With rev-vdW-DF2, we obtain for EtCOOH adsorbed on bare Ru(0001) (molecularly adsorbed at 0.99 per nm²) a min. d(O–Ru), adsorbate O to surface Ru of 2.14 angstrom.